Simulation summary

Compound & Symmetry & Case & Method & Remark & Formation energy per atom [eV atom⁻¹] \\
\hline
ordered Ge$_{0.5}$Si$_{0.5}$O$_{2}$ & P321, no. 150 & - & SevenNet-l3i5 (machine-learned potential) & - & -2.19 \\
rucklidgeite (PbBi$_{2}$Te$_{4}$) & - & free-standing 2D crystal, layer number N = 1 & rev-vdW-DF2 & - & -0.22 \\
CrNbSe$_{4}$ & P2/m, no. 10 & free-standing 2D crystal, layer number N = 1 & GGA-PBE & doubtful: it includes the strain energy of another functional's geometry & -0.68 \\
Re3WS4Se4 & R3m & - & PBE+D3(BJ) & - & -0.41 \\
SrTa$_{3}$C$_{6}$ & R3m, no. 160 & - & GGA-PBEsol & doubtful: it includes the strain energy of another functional's geometry & 0.16 \\
SnGeO4 & I41md & - & GGA-PBE & doubtful: it includes the strain energy of another functional's geometry & -1.40 \\
Pb2SeSO6 & Pm & - & r2SCAN+rVV10 & doubtful: it includes the strain energy of another functional's geometry & -1.36 \\
MoRuNi & C2/m, no. 12 & - & GGA-PBEsol & - & 0.07 \\